TaW3Se8 (space group No. 44) by r²SCAN+D3(BJ) => calculated band gap 0.00 eV